TM predicts that a Ga substitutional on Li (Ga_Li) in ferroelectric lithium tantalate (1 in 8) (remark: doubtful: the moment doesn't fit the electron count, so bands are partly filled on this k-mesh) has a total spin magnetic moment of the cell of 0.694 Bohr magnetons and a largest local spin magnetic moment μ_spin of 0.093 Bohr magnetons. PBEsol+SOC gives a Ni substitutional on Al (Ni_Al) in CaTi2O4-type magnesium aluminum oxide (1 in 20) a total spin magnetic moment of the cell of 1 Bohr magnetons, a largest local spin magnetic moment μ_spin of 0.725 Bohr magnetons and a highest atom-resolved orbital moment mL in absolute value of 0.034 Bohr magnetons. DFT-LDA predicts that a Ni substitutional on Li (Ni_Li) in a sheet of LiH2N (25% Ni) has a total spin magnetic moment of the cell of 1 Bohr magnetons and a largest local spin magnetic moment μ_spin of 0.884 Bohr magnetons. r2SCAN meta-GGA gives an In substitutional on Nb (In_Nb) in fergusonite yttrium niobate [C2/c] (1 in 4) a total spin magnetic moment of the cell of 2 Bohr magnetons and a largest local spin magnetic moment μ_spin of 0.657 Bohr magnetons. DFT (PBEsol) predicts that a neutral P vacancy in AsP3 [R3] (36-atom cell) (remark: doubtful: the moment doesn't fit the electron count, so bands are partly filled on this k-mesh) has a total spin magnetic moment of the cell of 0.666 Bohr magnetons and a largest local spin magnetic moment μ_spin of 0.120 Bohr magnetons. DFT-LDA predicts that a neutral Ge vacancy (V_Ge) (site 1 of 2) in monoclinic ordered Sn0.25Ge0.75O2 [P2/m] (48-atom cell) (remark: doubtful: the moment doesn't fit the electron count, so bands are partly filled on this k-mesh) has a total spin magnetic moment of the cell of 3.765 Bohr magnetons and a largest local spin magnetic moment μ_spin of 0.549 Bohr magnetons. PBEsol+SOC gives a S substitutional on F (S_F) in rhombohedral MoRaF6 [R-3m] (1 in 18) a total spin magnetic moment of the cell of 4.961 Bohr magnetons, a largest local spin magnetic moment μ_spin of 1.657 Bohr magnetons and a highest atom-resolved orbital moment mL in absolute value of 0.270 Bohr magnetons. r2SCAN+rVV10 gives the neutral Cu interstitial (Cu_i) in monoclinic Fe2P2O7 (iron(II) pyrophosphate) [P2_1/c] (44-atom cell) a total spin magnetic moment of the cell of 31 Bohr magnetons and a largest local spin magnetic moment μ_spin of 3.552 Bohr magnetons.